Calculated properties

Formula	Symmetry	System	Theory	Result
Hg3ZnS4	P-43m	Fe on Zn's site	r²SCAN+rVV10 with HSE06 band edges	trap level E_t − E_v (0/+) 0.96 eV; trap depth E_c − E_t (0/+) 0.09 eV
AsP	#12	v_{As}	HSE06 hybrid DFT	trap level E_t − E_v (-/0) 0.07 eV; trap depth E_c − E_t (-/0) 0.20 eV